Simulation summary

CdAl8 (I4/mmm); r2SCAN meta-GGA; ρ: 3.634 g/cm³; ⟨dNN⟩: 2.805 Å; unit-cell edge length a: 8.629 Å; cell parameter along the c axis: 4.029 Å; average Cd-site bond length (12 nearest neighbors): 2.906 Å
Ge2S3Se (Pm); r2SCAN+D3(BJ); ρ: 4.336 g/cm³; ⟨dNN⟩: 2.422 Å; unit-cell edge length a: 5.943 Å; lattice constant b: 3.455 Å; cell parameter along the c axis: 5.974 Å; conventional unit-cell parameter β: 90.00 °
Co3FeNi4 (Cm); DFT (PBEsol); ρ: 9.252 g/cm³; ⟨dNN⟩: 2.439 Å; unit-cell edge length a: 16.16 Å; lattice constant b: 2.447 Å; cell parameter along the c axis: 4.262 Å; conventional unit-cell parameter β: 95.38 °
Pd4Cu3Pb (I4/mmm); r2SCAN meta-GGA; ρ: 11.62 g/cm³; ⟨dNN⟩: 2.644 Å; unit-cell edge length a: 4.105 Å; cell parameter along the c axis: 13.96 Å; average Pb-site bond length (14 nearest neighbors): 2.922 Å
Cr5Te6Se2 (C2/m); DFT (PBEsol); ρ: 6.561 g/cm³; ⟨dNN⟩: 2.572 Å; unit-cell edge length a: 11.92 Å; lattice constant b: 7.628 Å; cell parameter along the c axis: 8.760 Å; conventional unit-cell parameter β: 131.2 °
K2CdGeSe3S (Cmc21); HSE06 hybrid DFT; ρ: 4.001 g/cm³; ⟨dNN⟩: 2.602 Å; unit-cell edge length a: 11.33 Å; lattice constant b: 11.44 Å; cell parameter along the c axis: 6.812 Å
ScLuZr6 (P-6m2); r2SCAN meta-GGA; ρ: 6.618 g/cm³; ⟨dNN⟩: 3.196 Å; unit-cell edge length a: 6.567 Å; cell parameter along the c axis: 5.155 Å; average Lu-site bond length (12 nearest neighbors): 3.249 Å
Ag5Pd5Sn2 (Pmmm), ordered, space group Pmmm, 33% unlike pairs; r2SCAN meta-GGA; ρ: 10.68 g/cm³; ⟨dNN⟩: 2.820 Å; unit-cell edge length a: 4.175 Å; lattice constant b: 4.177 Å; cell parameter along the c axis: 11.66 Å
Fe5PtPd4 (Cmmm); DFT (PBEsol); ρ: 11.30 g/cm³; ⟨dNN⟩: 2.641 Å; unit-cell edge length a: 3.777 Å; lattice constant b: 18.89 Å; cell parameter along the c axis: 3.706 Å; average Pt-site bond length (12 nearest neighbors): 2.657 Å
MnAuCu (I4mm); DFT (PBEsol); ρ: 12.40 g/cm³; ⟨dNN⟩: 2.626 Å; unit-cell edge length a: 3.204 Å; cell parameter along the c axis: 8.233 Å; average Cu-site bond length (10 nearest neighbors): 2.663 Å
Sr3V2Se7 (I4/mmm); r2SCAN meta-GGA; ρ: 4.956 g/cm³; ⟨dNN⟩: 2.657 Å; unit-cell edge length a: 4.776 Å; cell parameter along the c axis: 26.95 Å; average V-site bond length (5 nearest neighbors): 2.430 Å
CdMnSSe (Pmm2), ferromagnetic (010) planes stacked antiferromagnetically; DFT (PBEsol); ρ: 4.839 g/cm³; ⟨dNN⟩: 2.465 Å